Formula & Space group & Theory & Formation enthalpy [eV per atom] \\
\hline
tetragonal AgInS₂ & - & HSEsol & -0.55 \\
Y₃Ni₂ & Cmmm, No. 65 & r2SCAN & -0.28 \\
K₃CuCoO₄ & P-1, No. 2 & r2SCAN & -1.29 \\
NaAuCd & Pnma, No. 62 & r2SCAN & -0.32 \\